crystal & system & theory & remark & average reaction energy from zero to this coverage [eV] & interval-averaged reaction energy (coverage from 13.3/nm² to the current coverage) [eV] \\
\hline
GaAs(110) + 17.7 H/nm² (adsorbed on the bare surface) & reaction 1/2 H2(g) → H(surface), 1.35 nm² surface cell & HSE06//r2SCAN+rVV10 & r2SCAN+rVV10 missed its lab check on metals; a rebuilt layer, which a real surface needn't reach & 0.11 & 0.40 \\